Relaxed structures from a DFT study of N on O's site near the interface of Al2O3 on GaN(0001)

They can include metastable forms and reference structures, such as a clean host or a free molecule. Learned potentials proposed many of the starting structures, and made any amorphous part.

A periodic cell (Al52Ga75H4N76O78, charge +2, net moment 1 μB), relaxed in r2SCAN:
285
Lattice="11.4785 0 0 -0.4415 11.47 0 -0.3313 -0.3754 23.6772" pbc="T T T"
N 7.868 5.494 0.046
N 0.815 10.08 0.033
N 8.749 2.455 0.113
N 2.534 4.011 0.075
N 10.959 4.787 0.117
N 6.543 0.169 0.237
N 0.344 1.687 0.192
N 4.757 6.273 0.155
N 6.961 8.556 0.154
N 3.908 9.357 0.205
N 1.688 7.061 0.257
N 10.046 7.836 0.314
N 9.168 10.896 0.294
Ga 5.16 1.482 0.666
Ga 2.164 2.2 0.692
Ga 7.36 3.734 0.673
Ga 4.319 4.471 0.742
Ga 10.481 3.011 0.764
Ga 1.226 5.24 0.798
Ga 9.581 6.002 0.804
Ga 6.561 6.746 0.771
Ga 3.482 7.561 0.824
Ga 0.347 8.357 0.837
Ga 5.673 9.829 0.836
Ga 2.546 10.628 0.75
Ga 10.982 11.333 0.799
Ga 8.306 0.732 0.852
Ga 8.686 9.091 0.888
N 5.179 1.434 2.664
N 2.109 2.195 2.67
N 10.497 2.966 2.721
N 7.39 3.721 2.678
N 4.304 4.486 2.711
N 1.222 5.256 2.745
N 6.524 6.781 2.733
N 2.536 10.614 2.715
N 10.952 11.365 2.744
N 8.281 0.685 2.783
N 9.605 6.008 2.758
N 3.432 7.553 2.761
N 0.35 8.324 2.775
N 8.713 9.086 2.813
N 5.642 9.847 2.77
Ga 3.427 0.928 3.343
Ga 5.635 3.205 3.332
Ga 6.501 0.176 3.371
Ga 0.349 1.689 3.354
Ga 8.722 2.477 3.37
Ga 2.545 3.968 3.356
Ga 10.935 4.741 3.387
Ga 7.833 5.49 3.362
Ga 4.759 6.263 3.364
Ga 1.666 7.034 3.397
Ga 10.05 7.796 3.391
Ga 6.95 8.558 3.412
Ga 3.863 9.346 3.377
Ga 0.791 10.103 3.409
Ga 9.175 10.876 3.401
N 6.498 0.162 5.322
N 3.407 0.919 5.305
N 0.328 1.678 5.314
N 8.719 2.456 5.327
N 5.625 3.207 5.298
N 2.523 3.97 5.319
N 10.92 4.736 5.341
N 7.824 5.504 5.317
N 4.741 6.277 5.32
N 1.645 7.03 5.346
N 10.038 7.797 5.344
N 3.848 9.341 5.329
N 6.943 8.571 5.354
N 0.766 10.092 5.353
N 9.164 10.865 5.352
Ga 4.296 4.486 5.93
Ga 11.367 -0.096 5.995
Ga 8.264 0.668 5.965
Ga 5.167 1.429 5.953
Ga 2.082 2.186 5.968
Ga 10.486 2.948 5.976
Ga 7.386 3.726 5.958
Ga 1.201 5.248 5.985
Ga 9.583 6.013 5.968
Ga 6.508 6.784 5.969
Ga 3.41 7.555 5.961
Ga 0.318 8.307 5.991
Ga 8.715 9.077 5.988
Ga 5.611 9.851 5.973
Ga 2.525 10.613 5.982
N -0.11 -0.116 7.949
N 8.257 0.646 7.916
N 5.153 1.417 7.902
N 2.068 2.175 7.926
N 10.487 2.927 7.932
N 7.39 3.721 7.91
N 4.291 4.49 7.877
N 9.565 6.005 7.915
N 6.508 6.797 7.916
N 3.397 7.557 7.911
N 0.308 8.291 7.943
N 8.713 9.065 7.94
N 5.596 9.849 7.921
N 2.506 10.604 7.932
N 1.183 5.241 7.953
Ga 8.711 2.424 8.546
Ga 5.614 3.201 8.496
Ga 2.539 3.954 8.524
Ga 4.737 6.282 8.504
Ga 6.488 0.157 8.568
Ga 3.393 0.908 8.579
Ga 0.319 1.65 8.624
Ga 10.862 4.727 8.564
Ga 7.809 5.511 8.581
Ga 1.646 7.037 8.572
Ga 10.024 7.767 8.594
Ga 6.931 8.593 8.569
Ga 3.834 9.34 8.572
Ga 0.757 10.06 8.609
Ga 9.155 10.853 8.578
N 5.606 3.204 10.43
N 4.733 6.298 10.432
N 6.459 0.184 10.519
N 3.371 0.908 10.538
N 8.708 2.415 10.483
N 2.561 3.951 10.479
N 10.815 4.724 10.522
N 7.762 5.516 10.548
N 10.009 7.737 10.543
N 6.907 8.642 10.519
N 3.802 9.353 10.522
N 9.158 10.851 10.515
N 0.312 1.619 10.62
N 1.657 7.01 10.552
N 0.753 10.001 10.568
Ga 4.34 4.515 11.014
Ga 1.168 5.192 10.953
Ga 5.138 1.465 11.104
Ga 10.44 2.915 11.139
Ga 7.369 3.692 11.053
Ga 6.45 6.841 11.137
Ga 3.437 7.562 11.114
Ga 8.708 9.084 11.117
Ga 8.247 0.637 11.198
Ga 2.085 2.197 11.191
Ga 0.285 8.216 11.236
Ga 5.55 9.903 11.184
Ga 2.473 10.598 11.213
Ga 9.495 6.004 11.296
Ga -0.578 11.254 11.255
H 8.265 0.548 12.73
O 4.823 4.649 12.844
O 0.967 4.998 12.758
O 7.315 3.293 12.866
O 6.442 7.339 12.933
O 3.858 7.467 12.932
O 8.926 8.91 12.947
O 4.919 1.667 12.987
O 1.89 2.489 13.032
O 5.074 10.065 13.022
O -0.414 10.688 13.039
O 10.393 2.983 13.081
O 0.163 7.81 13.107
O 2.431 10.935 13.086
O 8.99 6.096 13.15
Al 5.645 3.212 13.737
Al 8.036 7.593 13.719
Al 4.499 0.002 13.831
Al 0.507 3.582 13.761
Al 4.098 5.935 13.836
Al 8.738 2.897 13.9
Al 0.864 6.365 13.86
Al 5.121 8.452 13.886
Al 10.434 9.152 14.061
Al 0.96 11.025 14.191
Al 2.817 2.45 14.566
O 2.46 5.979 14.569
O 8.698 1.329 14.765
O -0.221 5.311 14.866
Al 9.414 5.743 14.936
O 6.763 8.622 14.929
O 4.165 3.588 14.954
O 5.669 0.308 15.129
O 9.556 7.644 15.081
O 0.532 9.535 15.089
O 0.485 0.742 15.192
O 3.295 0.842 15.151
O 6.678 2.948 15.221
O 8.976 4.046 15.167
O 9.362 10.261 15.208
O 1.352 3.15 15.326
O 4.889 6.648 15.256
O 3.934 9.206 15.309
Al 10.188 0.504 15.393
Al 7.109 1.152 15.639
O 7.537 5.975 15.67
Al 7.881 9.65 15.946
Al 2.858 6.591 16.184
Al 6.428 7.275 16.183
N 2.86 8.436 16.154
Al 7.481 4.234 16.275
Al 4.619 0.907 16.536
Al 0.67 2.069 16.651
Al 4.386 4.009 16.692
Al 0.099 5.314 16.652
O 1.062 6.851 16.691
Al 0.988 8.835 16.651
O 7.321 11.121 16.656
O 10.382 1.604 16.784
O 9.901 5.902 16.955
Al 9.561 7.651 17.013
O 7.931 8.294 17.092
O 6.254 1.522 17.245
Al 4.123 9.243 17.15
O 3.882 2.421 17.278
O 3.255 5.27 17.339
O 5.96 4.538 17.364
O 10.773 8.871 17.367
O 0.225 3.762 17.505
O 5.387 8.01 17.462
O 4.094 10.921 17.611
O 8.561 3.895 17.752
Al 9.559 2.502 18.032
Al 7.197 0.421 18.147
O 1.609 1.404 18.05
O 1.589 9.736 18.307
Al 9.098 5.405 18.704
O 8.565 1.231 18.794
Al 3.331 2.339 18.956
O 9.68 7.237 19.016
Al 10.34 9.361 19.023
Al 1.616 -0.068 19.066
Al 5.924 4.612 19.198
Al 5.138 7.644 19.176
O 3.79 8.865 19.218
O -0.557 11.067 19.178
Al 2.928 5.359 19.318
O 5.998 10.841 19.341
O 10.655 2.248 19.43
Al 0.365 3.554 19.368
O 2.197 3.702 19.356
O 4.662 5.986 19.428
O 1.648 6.662 19.397
O 8.767 10.158 19.381
O 10.711 4.997 19.495
Al 4.195 10.759 19.48
O 3.402 0.622 19.633
Al 1.931 8.463 19.594
Al 9.964 0.545 19.677
O 4.863 3.236 19.678
O 7.553 5.215 19.708
Al -0.218 6.713 19.853
Al 7.207 9.7 19.889
O 6.572 8.116 19.978
O 0.118 8.548 20.06
O 1.595 -0.32 21.088
O 0.561 3.655 21.298
O 3.036 5.178 21.29
O 3.993 10.611 21.337
O 9.409 0.66 21.412
O 6.752 2.063 21.357
O 2.084 8.64 21.408
O 5.817 4.77 21.538
O 3.417 2.298 21.565
Al 5.261 2.93 21.555
O 8.977 3.859 21.58
Al 7.615 5.134 21.65
O 10.809 6.355 21.588
Al 3.137 0.471 21.666
O 4.831 7.661 21.676
Al 0.494 9.582 21.748
O 7.298 9.774 21.66
O 8.038 6.92 21.751
O 10.065 9.271 21.777
Al 8.373 2.135 21.899
Al 2.255 3.669 21.852
Al 10.623 4.536 21.9
Al 6.664 8.089 21.903
Al 4.484 5.899 21.966
Al 3.666 9.001 22.047
Al 8.819 10.503 22.149
Al 9.637 7.545 22.166
H -0.016 1.29 22.848
H 6.258 -0.235 22.893
H 1.352 6.704 22.913
N 3.092 0.506 23.644
N 5.269 2.863 23.653

A periodic cell (Al52Ga75H4N76O78, net moment 1 μB), relaxed in r2SCAN:
285
Lattice="11.4785 0 0 -0.4415 11.47 0 -0.3313 -0.3754 23.6772" pbc="T T T"
N 7.865 5.496 0.037
N 0.795 10.086 0.035
N 8.743 2.454 0.106
N 2.528 4.002 0.086
N 10.956 4.784 0.119
N 6.965 8.55 0.148
N 6.542 0.17 0.229
N 0.339 1.685 0.188
N 4.75 6.263 0.164
N 1.687 7.059 0.248
N 3.907 9.364 0.195
N 10.05 7.828 0.283
N 9.157 10.882 0.285
Ga 5.164 1.483 0.673
Ga 2.161 2.19 0.703
Ga 7.36 3.736 0.672
Ga 2.546 10.627 0.745
Ga 8.303 0.729 0.848
Ga 10.477 3.007 0.764
Ga 4.315 4.468 0.752
Ga 1.225 5.241 0.8
Ga 9.58 6.001 0.8
Ga 6.558 6.747 0.769
Ga 3.484 7.57 0.817
Ga 0.345 8.355 0.83
Ga 5.675 9.826 0.826
Ga 10.968 11.335 0.796
Ga 8.688 9.076 0.882
N 5.188 1.442 2.662
N 2.115 2.201 2.672
N 10.506 2.971 2.716
N 7.399 3.728 2.672
N 4.31 4.49 2.713
N 1.23 5.263 2.742
N 9.616 6.014 2.75
N 6.533 6.786 2.729
N 2.543 10.623 2.708
N 10.957 11.374 2.737
N 8.291 0.691 2.774
N 3.44 7.561 2.753
N 0.358 8.33 2.765
N 8.727 9.088 2.804
N 5.652 9.854 2.761
Ga 3.435 0.936 3.342
Ga 5.644 3.215 3.331
Ga 6.511 0.185 3.365
Ga 0.356 1.697 3.356
Ga 8.73 2.484 3.366
Ga 2.551 3.976 3.358
Ga 10.945 4.748 3.384
Ga 7.843 5.498 3.357
Ga 4.765 6.272 3.357
Ga 1.676 7.043 3.392
Ga 10.062 7.801 3.387
Ga 6.96 8.566 3.403
Ga 3.872 9.356 3.369
Ga 0.798 10.112 3.4
Ga 9.182 10.883 3.394
N 6.52 0.181 5.314
N 3.427 0.935 5.301
N 0.35 1.692 5.314
N 8.744 2.469 5.322
N 5.646 3.223 5.292
N 2.542 3.982 5.317
N 10.946 4.747 5.338
N 7.851 5.515 5.309
N 4.761 6.289 5.309
N 1.667 7.04 5.339
N 10.066 7.805 5.336
N 6.969 8.585 5.344
N 3.869 9.355 5.32
N 0.787 10.104 5.344
N 9.188 10.879 5.341
Ga 5.189 1.447 5.947
Ga 7.409 3.736 5.948
Ga 4.317 4.498 5.925
Ga 6.533 6.792 5.947
Ga 3.435 7.565 5.95
Ga -0.085 -0.085 5.989
Ga 8.291 0.68 5.956
Ga 2.107 2.2 5.972
Ga 10.512 2.961 5.977
Ga 1.228 5.258 5.986
Ga 9.614 6.021 5.962
Ga 0.348 8.319 5.984
Ga 8.749 9.089 5.969
Ga 5.636 9.868 5.955
Ga 2.548 10.628 5.972
N -0.071 -0.095 7.945
N 8.295 0.669 7.908
N 5.177 1.451 7.894
N 2.099 2.2 7.932
N 10.521 2.95 7.938
N 7.417 3.738 7.897
N 4.314 4.511 7.869
N 9.61 6.02 7.912
N 6.542 6.811 7.891
N 3.428 7.573 7.899
N 0.35 8.312 7.937
N 8.769 9.089 7.918
N 5.633 9.879 7.901
N 2.537 10.63 7.921
N 1.22 5.258 7.958
Ga 6.514 0.201 8.547
Ga 8.738 2.45 8.536
Ga 5.636 3.235 8.502
Ga 2.574 3.976 8.543
Ga 4.769 6.299 8.488
Ga 6.981 8.615 8.507
Ga 3.865 9.362 8.538
Ga 3.424 0.933 8.583
Ga 0.354 1.67 8.627
Ga 10.907 4.747 8.575
Ga 7.845 5.527 8.551
Ga 1.68 7.055 8.572
Ga 10.069 7.787 8.579
Ga 0.794 10.083 8.607
Ga 9.196 10.879 8.569
N 5.633 3.26 10.427
N 4.781 6.322 10.411
N 6.993 8.665 10.438
N 6.492 0.247 10.493
N 3.401 0.932 10.54
N 8.739 2.453 10.474
N 2.601 3.976 10.507
N 10.877 4.745 10.55
N 7.817 5.535 10.512
N 10.074 7.754 10.533
N 3.855 9.375 10.48
N 9.218 10.888 10.514
N 0.352 1.642 10.626
N 1.698 7.031 10.556
N 0.806 10.023 10.571
Ga 7.394 3.723 11.046
Ga 1.225 5.219 10.999
Ga 10.473 2.93 11.135
Ga 4.377 4.56 11.072
Ga 6.514 6.869 11.06
Ga 3.489 7.586 11.089
Ga 8.777 9.111 11.08
Ga 5.638 9.921 11.05
Ga 8.282 0.669 11.169
Ga 5.157 1.522 11.159
Ga 2.128 2.218 11.218
Ga 0.342 8.243 11.245
Ga 2.541 10.618 11.203
Ga 9.536 6.022 11.267
Ga -0.511 11.277 11.28
H 8.314 0.615 12.703
O 1.1 5.039 12.832
O 6.584 7.386 12.823
O 4.831 1.92 12.933
O 7.317 3.39 12.872
O 4.747 4.775 12.923
O 3.865 7.502 12.896
O 9.078 8.966 12.91
O 5.346 9.989 12.868
O 1.832 2.471 13.067
O 10.385 3.012 13.071
O 9.031 6.135 13.124
O -0.253 10.727 13.071
O 2.563 10.859 13.091
O 0.232 7.873 13.16
Al 5.597 3.31 13.737
Al 8.142 7.678 13.65
Al 0.488 3.606 13.788
Al 5.298 8.369 13.8
Al 8.72 2.907 13.878
Al 4.006 6.066 13.935
Al 0.829 6.389 13.93
Al 4.183 10.894 13.915
Al 10.568 9.22 14.054
Al 1.121 11.188 14.277
Al 2.796 2.435 14.579
O 8.635 1.335 14.744
O -0.305 5.247 14.812
O 2.399 6.196 14.788
O 6.972 8.615 14.846
Al 9.328 5.74 14.905
O 5.509 0.475 15.014
O 4.106 3.599 15.007
O 4.261 9.423 14.961
O 0.378 0.825 15.128
O 5.09 6.855 15.05
O 9.662 7.62 15.097
O 2.997 0.779 15.244
O 6.644 2.985 15.221
O 8.994 4.007 15.189
O 0.68 9.695 15.215
O 9.428 10.24 15.199
Al 10.116 0.494 15.351
O 1.305 3.18 15.391
Al 7.007 1.176 15.587
O 7.525 5.928 15.628
Al 7.958 9.632 15.946
Al 6.509 7.309 16.116
Al 7.471 4.213 16.293
Al 4.483 0.85 16.5
Al 0.585 1.931 16.637
Al -0.218 4.96 16.608
Al 2.362 6.411 16.559
O 7.235 11.086 16.552
Al 4.369 3.953 16.736
Al 4.104 9.18 16.66
N 2.532 8.238 16.784
O 10.301 1.344 16.869
O 9.703 5.806 16.949
Al 0.95 9.241 16.888
O 0.734 6.286 17.049
Al 9.637 7.595 17.016
O 7.985 8.256 17.073
O 6.146 1.451 17.201
O 3.811 2.368 17.292
O 5.363 8.07 17.345
O 5.941 4.525 17.375
O 3.262 5.182 17.441
O 10.772 8.905 17.432
O -0.123 3.465 17.519
O 3.988 10.775 17.462
O 8.502 3.794 17.777
Al 9.583 2.442 18.029
Al 7.139 0.373 18.076
O 1.485 1.363 18.099
O 1.561 9.881 18.503
Al 9.061 5.343 18.691
O 8.483 1.185 18.771
Al 3.314 2.331 18.985
O 9.711 7.214 18.989
Al 5.075 7.676 19.05
Al 10.258 9.28 19.124
Al 1.514 -0.007 19.235
Al 5.9 4.643 19.203
O 2.116 3.663 19.338
O 8.669 10.108 19.348
O 5.896 10.803 19.254
O -0.64 10.997 19.334
Al 0.295 3.445 19.403
Al 2.937 5.305 19.376
O 4.658 6.014 19.432
O 3.736 8.807 19.383
Al 4.079 10.658 19.351
O 10.561 2.165 19.534
O 10.702 4.938 19.456
O 1.704 6.643 19.486
O 3.386 0.616 19.609
Al 9.846 0.48 19.682
O 4.805 3.282 19.673
O 7.542 5.207 19.707
Al 1.937 8.447 19.662
Al -0.177 6.647 19.789
O 6.49 8.098 19.942
Al 7.098 9.694 19.87
O 0.116 8.489 20.075
O 1.573 -0.267 21.153
O 6.727 2.085 21.344
O 0.538 3.613 21.32
O 3.051 5.118 21.302
O 3.972 10.615 21.315
O 9.309 0.615 21.417
O 5.81 4.772 21.533
O 10.79 6.312 21.545
O 2.04 8.664 21.475
O 3.407 2.287 21.555
Al 5.24 2.943 21.565
O 8.962 3.852 21.582
O 7.235 9.757 21.64
Al 3.167 0.459 21.678
Al 7.607 5.129 21.651
O 8.023 6.919 21.723
O 4.822 7.645 21.744
O 10.025 9.258 21.733
Al 0.471 9.596 21.766
Al 8.346 2.126 21.893
Al 2.234 3.637 21.879
Al 10.608 4.516 21.912
Al 6.629 8.065 21.886
Al 4.478 5.896 21.977
Al 3.663 9.005 22.023
Al 9.636 7.517 22.133
Al 8.761 10.469 22.146
H -0.01 1.288 22.844
H 6.247 -0.234 22.885
H 1.35 6.71 22.904
N 3.097 0.509 23.652
N 5.263 2.865 23.651

A periodic cell (Al52Ga75H4N76O78, charge -1), relaxed in r2SCAN:
285
Lattice="11.4785 0 0 -0.4415 11.47 0 -0.3313 -0.3754 23.6772" pbc="T T T"
N 7.863 5.506 0.047
N 0.816 10.085 0.008
N 8.741 2.471 0.13
N 2.53 4.021 0.063
N 10.955 4.796 0.104
N 3.906 9.366 0.121
N 6.547 0.182 0.234
N 0.345 1.698 0.189
N 4.755 6.272 0.183
N 1.689 7.069 0.241
N 6.972 8.56 0.159
N 10.051 7.843 0.294
N 9.172 10.9 0.282
Ga 5.168 1.496 0.675
Ga 2.166 2.213 0.693
Ga 7.355 3.752 0.684
Ga 4.311 4.475 0.747
Ga 2.559 10.625 0.709
Ga 8.31 0.735 0.846
Ga 10.484 3.022 0.76
Ga 1.226 5.251 0.78
Ga 9.582 6.013 0.792
Ga 6.561 6.758 0.775
Ga 3.485 7.593 0.794
Ga 0.353 8.371 0.815
Ga 5.657 9.831 0.793
Ga 10.993 11.335 0.775
Ga 8.692 9.096 0.88
N 5.19 1.449 2.672
N 2.114 2.211 2.672
N 10.505 2.979 2.719
N 7.397 3.737 2.688
N 4.306 4.496 2.718
N 1.228 5.27 2.734
N 6.532 6.793 2.739
N 3.438 7.572 2.744
N 5.646 9.859 2.746
N 2.547 10.624 2.694
N 10.962 11.378 2.731
N 8.291 0.696 2.779
N 9.613 6.021 2.752
N 0.356 8.335 2.761
N 8.725 9.097 2.808
Ga 3.433 0.938 3.329
Ga 0.356 1.701 3.349
Ga 5.639 3.222 3.334
Ga 6.509 0.185 3.36
Ga 8.729 2.49 3.366
Ga 2.547 3.984 3.357
Ga 10.944 4.756 3.38
Ga 7.842 5.506 3.363
Ga 4.76 6.281 3.351
Ga 1.675 7.05 3.381
Ga 10.061 7.808 3.383
Ga 6.954 8.577 3.397
Ga 3.87 9.362 3.363
Ga 0.803 10.116 3.389
Ga 9.186 10.889 3.39
N 6.515 0.179 5.317
N 3.42 0.934 5.298
N 0.343 1.692 5.314
N 8.736 2.471 5.329
N 5.639 3.226 5.301
N 2.536 3.984 5.322
N 10.939 4.75 5.34
N 7.844 5.518 5.32
N 4.755 6.291 5.313
N 1.662 7.042 5.337
N 10.058 7.807 5.341
N 6.96 8.588 5.347
N 3.865 9.355 5.322
N 0.782 10.103 5.341
N 9.182 10.879 5.344
Ga 5.182 1.446 5.943
Ga 4.311 4.501 5.929
Ga 11.387 -0.087 5.986
Ga 8.286 0.68 5.959
Ga 2.1 2.199 5.969
Ga 10.506 2.963 5.975
Ga 7.403 3.738 5.957
Ga 1.22 5.262 5.986
Ga 9.606 6.023 5.969
Ga 6.524 6.796 5.955
Ga 3.428 7.566 5.951
Ga 0.341 8.318 5.984
Ga 8.738 9.09 5.974
Ga 5.63 9.868 5.962
Ga 2.541 10.626 5.97
N -0.086 -0.104 7.943
N 8.286 0.666 7.915
N 5.166 1.446 7.893
N 2.089 2.194 7.934
N 10.512 2.95 7.938
N 7.405 3.736 7.912
N 4.307 4.51 7.878
N 9.596 6.014 7.922
N 6.529 6.811 7.906
N 3.419 7.568 7.905
N 0.338 8.303 7.941
N 8.748 9.083 7.929
N 5.622 9.877 7.915
N 2.524 10.619 7.922
N 1.209 5.258 7.96
Ga 8.733 2.448 8.544
Ga 5.625 3.226 8.51
Ga 2.561 3.976 8.541
Ga 4.758 6.298 8.505
Ga 6.963 8.61 8.537
Ga 3.853 9.356 8.548
Ga 6.505 0.202 8.555
Ga 3.415 0.922 8.578
Ga 0.336 1.66 8.622
Ga 10.898 4.745 8.586
Ga 7.831 5.526 8.572
Ga 1.672 7.051 8.585
Ga 10.053 7.782 8.589
Ga 0.778 10.076 8.61
Ga 9.183 10.871 8.581
N 5.617 3.24 10.442
N 4.764 6.317 10.436
N 6.478 0.256 10.502
N 3.389 0.908 10.533
N 8.739 2.449 10.482
N 2.589 3.97 10.501
N 7.793 5.532 10.538
N 10.048 7.745 10.537
N 6.955 8.659 10.479
N 3.838 9.366 10.492
N 9.196 10.871 10.527
N 0.328 1.619 10.613
N 10.869 4.74 10.56
N 1.699 7.024 10.573
N 0.781 10.007 10.57
Ga 1.216 5.212 11.025
Ga 7.384 3.708 11.056
Ga 4.365 4.545 11.072
Ga 6.49 6.864 11.115
Ga 3.484 7.587 11.124
Ga 8.749 9.095 11.111
Ga 5.606 9.944 11.073
Ga 8.273 0.666 11.183
Ga 5.125 1.507 11.18
Ga 2.106 2.198 11.175
Ga 10.476 2.923 11.153
Ga 2.511 10.597 11.212
Ga 9.525 6.013 11.295
Ga 0.319 8.223 11.253
Ga -0.532 11.254 11.301
H 8.308 0.607 12.716
O 7.309 3.31 12.866
O 4.795 4.771 12.917
O 1.108 5.03 12.854
O 6.515 7.373 12.903
O 3.931 7.531 12.949
O 8.998 8.913 12.929
O 5.266 10.102 12.886
O 4.739 1.91 12.967
O 1.846 2.433 12.998
O 10.419 2.993 13.087
O 9.011 6.081 13.134
O 0.183 7.805 13.123
O -0.306 10.675 13.088
O 2.491 10.78 13.084
Al 8.108 7.606 13.722
Al 5.612 3.273 13.759
Al 0.55 3.577 13.804
Al 5.293 8.547 13.787
Al 8.741 2.876 13.883
Al 4.033 6.044 13.909
Al 0.838 6.388 13.974
Al 4.056 10.981 14.029
Al 10.516 9.142 14.079
Al 1.074 11.011 14.313
Al 2.909 2.313 14.438
O 8.698 1.313 14.762
O 2.421 6.199 14.759
O -0.243 5.229 14.879
Al 9.352 5.714 14.941
O 6.869 8.595 14.905
O 5.614 0.446 15.036
O 4.142 3.534 14.971
O 4.222 9.427 15.018
O 3.179 0.652 15.144
O 9.602 7.615 15.053
O 6.666 2.951 15.22
O 8.954 4.009 15.156
O 0.661 9.475 15.17
O 9.406 10.246 15.176
O 0.481 0.694 15.255
O 1.44 3.055 15.301
Al 10.192 0.485 15.411
O 4.817 6.625 15.414
O 7.453 5.939 15.549
Al 7.089 1.154 15.608
Al 7.988 9.585 15.982
Al 6.514 7.309 16.215
Al 7.455 4.226 16.259
Al 3.136 6.609 16.354
Al 4.591 0.848 16.527
Al 0.683 2.058 16.647
O 7.309 11.062 16.601
Al 4.352 3.928 16.695
Al -0.098 5.288 16.686
O 10.37 1.597 16.793
O 0.284 6.997 16.798
Al 0.905 8.776 16.819
Al 4.02 9.212 16.753
O 9.643 5.766 16.907
Al 9.786 7.587 17.047
O 8.03 8.178 17.061
O 6.228 1.458 17.219
N 2.636 8.123 17.173
O 3.852 2.338 17.273
O 5.921 4.522 17.343
O 3.208 5.148 17.374
O 5.406 8.151 17.392
O 10.64 9.128 17.396
O 0.207 3.745 17.478
O 4.054 10.818 17.527
O 8.46 3.816 17.767
Al 9.495 2.465 18.021
Al 7.17 0.343 18.098
O 1.537 1.488 18.16
O 1.531 9.942 18.471
Al 9.049 5.375 18.677
O 8.51 1.185 18.765
O 9.705 7.161 18.947
Al 3.295 2.334 18.954
Al 5.101 7.723 19.084
Al 10.333 9.467 19.075
Al 1.57 0.02 19.207
Al 5.885 4.652 19.166
Al 0.34 3.52 19.345
Al 2.918 5.351 19.327
O 5.949 10.828 19.318
O 10.554 2.278 19.448
O 2.176 3.693 19.411
O 4.647 6.041 19.364
O 1.612 6.587 19.428
Al 2.019 8.425 19.35
O 8.716 10.175 19.417
Al 4.128 10.71 19.424
O -0.607 11.152 19.361
O 10.683 4.958 19.471
O 3.416 0.648 19.63
O 3.84 8.885 19.558
Al 9.88 0.584 19.725
O 4.827 3.279 19.66
O 7.52 5.215 19.698
Al -0.209 6.7 19.808
Al 7.152 9.7 19.897
O 6.543 8.104 19.957
O 0.092 8.528 19.998
O 1.603 -0.254 21.163
O 0.537 3.628 21.305
O 3.057 5.176 21.3
O 9.341 0.676 21.445
O 6.731 2.092 21.36
O 2.042 8.616 21.353
O 4.002 10.68 21.372
Al 5.24 2.956 21.541
O 5.804 4.783 21.543
O 3.431 2.315 21.583
O 8.952 3.869 21.585
Al 7.599 5.143 21.635
O 10.792 6.341 21.558
Al 3.172 0.487 21.697
O 8.037 6.922 21.736
O 4.863 7.633 21.747
Al 0.528 9.565 21.677
O 7.269 9.765 21.667
Al 2.245 3.672 21.825
O 10.058 9.272 21.751
Al 8.339 2.157 21.925
Al 10.609 4.536 21.876
Al 6.649 8.073 21.896
Al 3.654 8.996 21.892
Al 4.483 5.907 21.999
Al 9.644 7.546 22.14
Al 8.801 10.491 22.134
H 0 1.304 22.845
H 6.24 -0.216 22.889
H 1.356 6.728 22.896
N 3.1 0.531 23.67
N 5.27 2.877 23.668
